DFT results

* triclinic C₂₄H₂₆Cl₂CoN₄O₁₆ (#2): r2SCAN+rVV10 VBM offset between the two spin channels 0.46 eV, energy separation between the spin-up and spin-down conduction band minima 0.26 eV